am-InGaZnO$_4$, O atom (bonded to 2 Ga and 1 Zn; 3.57 Å from the defect) at interstitial H (charge -1; as a hydroxyl; nearest metals Ga at 2.4 Å, Ga at 2.6 Å, Zn at 2.9 Å, In at 2.9 Å and Zn at 3.0 Å); DFT-r2SCAN (remark: not checked against measurements; a learned potential made the glass; it may ionize in a larger cell; metals trap two of the electrons, and in HSE06 such forms are almost never as stable as charge +1; includes a lasting rearrangement of the glass; without the cell's charged background, about 0.2 eV higher per unit of positive charge; with the core hole its sign may differ); O 1s binding energy shift in the initial-state approximation, relative to the O mean in the pristine film: -0.10 eV; O 1s binding energy shift in the initial-state approximation, relative to the same atom without the defect: -0.21 eV